Calculated properties

Ta2Cr(001) surface (space group I4/mmm, tetragonal), 19.3 Å thick film
functional: HSE06
calculated band gap: 0.00 eV

HfTiS2Se2 (space group P2/m, monoclinic)
functional: r²SCAN+D3(BJ)
calculated band gap: 0.28 eV

Rh5Co(10-10) surface (space group P-3m1, trigonal), 4.6 Å thick film
functional: PBEsol+DMFT
calculated band gap: 0.00 eV

Pd4Au3 (space group Immm), (010) surface, 5.9 Å film
functional: HISS
calculated band gap: 0.00 eV